At the a fit to the RPA's screening (on r2SCAN's bands) level, spinel ZnGa<sub>2</sub>O<sub>4</sub> (Fd-3m, cubic) shows a screening wavenumber of 1.48 Å⁻¹.
According to a fit to the RPA's screening (on r2SCAN's bands), La<sub>3</sub>InTe<sub>6</sub> (P-1, triclinic) has a screening wavenumber of 1.19 Å⁻¹.